r2SCAN+U run on CaInNpCl6 (P-31c, No. 163) finished: distance between the nearest calcium and chlorine atoms = 2.74 Å, distance between the nearest neptunium and chlorine atoms = 2.77 Å, distance between the nearest indium and chlorine atoms = 3.21 Å
DFT (r2SCAN) run on RbEu2F7 (Cmmm, No. 65) finished: distance between the nearest europium and fluorine atoms = 2.23 Å, distance between the nearest rubidium and fluorine atoms = 3.10 Å
DFT (r2SCAN) run on MgIrAuIn (P4mm) finished: distance between the nearest magnesium and iridium atoms = 2.72 Å, distance between the nearest iridium and indium atoms = 2.76 Å, distance between the nearest magnesium and gold atoms = 2.83 Å
DFT (r2SCAN) run on W2PdPt3 (Pmm2) finished: distance between the nearest palladium and platinum atoms = 2.69 Å, smallest platinum–platinum separation d_min = 2.72 Å, distance between the nearest tungsten and platinum atoms = 2.75 Å
DFT (r2SCAN) run on Pt12Zn3Al (P4/mmm, No. 123) finished: distance between the nearest platinum and aluminum atoms = 2.74 Å, smallest platinum–platinum separation d_min = 2.74 Å, distance between the nearest platinum and zinc atoms = 2.75 Å
DFT (r2SCAN) run on MgGaAl4 (Cmmm) finished: smallest aluminum–aluminum separation d_min = 2.81 Å, distance between the nearest magnesium and gallium atoms = 2.84 Å
DFT (r2SCAN) run on ReB2-type MnB2 (P63/mmc) finished: smallest boron–boron separation d_min = 1.75 Å, distance between the nearest manganese and boron atoms = 2.09 Å
DFT (r2SCAN) run on Ca2Ni3IrAs4 (P-4m2) finished: distance between the nearest nickel and arsenic atoms = 2.32 Å, distance between the nearest iridium and arsenic atoms = 2.48 Å, distance between the nearest calcium and arsenic atoms = 3.11 Å
r2SCAN+rVV10 run on Cs2La2HfS6 (C2/m, No. 12) finished: distance between the nearest hafnium and sulfur atoms = 2.57 Å, distance between the nearest lanthanum and sulfur atoms = 2.88 Å, distance between the nearest cesium and sulfur atoms = 3.46 Å
DFT (r2SCAN) run on CaY2AlN (P4/mmm) finished: distance between the nearest calcium and nitrogen atoms = 2.40 Å, distance between the nearest yttrium and nitrogen atoms = 2.40 Å, distance between the nearest yttrium and aluminum atoms = 3.39 Å
DFT (r2SCAN) run on Li3Rh3GeO8 (R-3m, No. 166) finished: distance between the nearest germanium and oxygen atoms = 1.91 Å, distance between the nearest rhodium and oxygen atoms = 2.05 Å, distance between the nearest lithium and oxygen atoms = 2.16 Å
DFT (r2SCAN) run on Th3AsN3 (R-3) finished: distance between the nearest thorium and nitrogen atoms = 2.37 Å, distance between the nearest thorium and arsenic atoms = 3.11 Å
DFT (r2SCAN) run on Ti2Cu3Si (P63/mmc, No. 194) finished: smallest copper–copper separation d_min = 2.40 Å, distance between the nearest copper and silicon atoms = 2.41 Å, distance between the nearest titanium and copper atoms = 2.77 Å
DFT (r2SCAN) run on Pt4Sb (Imma) finished: smallest platinum–platinum separation d_min = 2.67 Å, distance between the nearest platinum and antimony atoms = 2.72 Å
r2SCAN+U+rVV10 run on Li2HgMnBr6 (R3, No. 146) finished: distance between the nearest manganese and bromine atoms = 2.64 Å, distance between the nearest lithium and bromine atoms = 2.65 Å, distance between the nearest mercury and bromine atoms = 2.72 Å
DFT (r2SCAN) run on MgMnAu2 (Fm-3m, No. 225) finished: distance between the nearest magnesium and gold atoms = 2.80 Å, distance between the nearest manganese and gold atoms = 2.80 Å
r2SCAN+rVV10 run on GaPo (P-6m2, No. 187) finished: smallest gallium–gallium separation d_min = 2.43 Å, distance between the nearest gallium and polonium atoms = 2.76 Å
DFT (r2SCAN) run on Nb (Fd-3m, No. 227) finished: smallest niobium–niobium separation d_min = 2.71 Å
r2SCAN+U run on CaMn(SO4)2 (P-3m1) finished: distance between the nearest sulfur and oxygen atoms = 1.46 Å, distance between the nearest manganese and oxygen atoms = 2.15 Å, distance between the nearest calcium and oxygen atoms = 2.49 Å
DFT (r2SCAN) run on CrV3Se6 (R3, No. 146) finished: distance between the nearest chromium and selenium atoms = 2.51 Å, distance between the nearest vanadium and selenium atoms = 2.53 Å
DFT (r2SCAN) run on Sr3SiP4 (Pnma, No. 62) finished: distance between the nearest silicon and phosphorus atoms = 2.18 Å, smallest phosphorus–phosphorus separation d_min = 2.31 Å, distance between the nearest strontium and phosphorus atoms = 2.93 Å
r2SCAN+rVV10 run on C18H28N4O2S2Si (P-1, No. 2) finished: distance between the nearest hydrogen and carbon atoms = 1.08 Å, distance between the nearest nitrogen and carbon atoms = 1.18 Å, distance between the nearest carbon and oxygen atoms = 1.31 Å, distance between the nearest carbon and sulfur atoms = 1.60 Å, distance between the nearest silicon and oxygen atoms = 1.75 Å
DFT (r2SCAN) run on Ba3Sn (P63/m, No. 176) finished: distance between the nearest barium and tin atoms = 3.56 Å
r2SCAN+U run on Ba3CaMo2O9 (C2, No. 5) finished: distance between the nearest molybdenum and oxygen atoms = 1.87 Å, distance between the nearest calcium and oxygen atoms = 2.24 Å, distance between the nearest barium and oxygen atoms = 2.81 Å
r2SCAN+U run on KMnF4 (P21/c, No. 14) finished: distance between the nearest manganese and fluorine atoms = 1.82 Å, distance between the nearest potassium and fluorine atoms = 2.65 Å
r2SCAN+rVV10 run on Sr2InBiP (P21/m, No. 11) finished: distance between the nearest indium and phosphorus atoms = 2.50 Å, distance between the nearest strontium and phosphorus atoms = 2.94 Å, distance between the nearest indium and bismuth atoms = 2.95 Å
DFT (r2SCAN) run on PtAuGa4 (P4/mmm, No. 123) finished: distance between the nearest platinum and gallium atoms = 2.56 Å, distance between the nearest gold and gallium atoms = 2.64 Å
r2SCAN+rVV10 run on Rb3H2I (P-3m1) finished: distance between the nearest rubidium and hydrogen atoms = 3.07 Å, distance between the nearest rubidium and iodine atoms = 3.56 Å
DFT (r2SCAN) run on MgMnPt4Ga2 (C2/m, No. 12) finished: distance between the nearest manganese and platinum atoms = 2.67 Å, distance between the nearest platinum and gallium atoms = 2.67 Å, distance between the nearest magnesium and platinum atoms = 2.70 Å
DFT (r2SCAN) run on MgIr3(SO4)6 (R3, No. 146) finished: distance between the nearest sulfur and oxygen atoms = 1.44 Å, distance between the nearest iridium and oxygen atoms = 1.99 Å, distance between the nearest magnesium and oxygen atoms = 2.04 Å
r2SCAN+rVV10 run on In2NCl2 (C2/m, No. 12) finished: smallest nitrogen–nitrogen separation d_min = 1.10 Å, distance between the nearest indium and chlorine atoms = 2.66 Å
DFT (r2SCAN) run on FrVTeO6 (Imma, No. 74) finished: distance between the nearest vanadium and oxygen atoms = 1.83 Å, distance between the nearest tellurium and oxygen atoms = 1.91 Å, distance between the nearest francium and oxygen atoms = 3.10 Å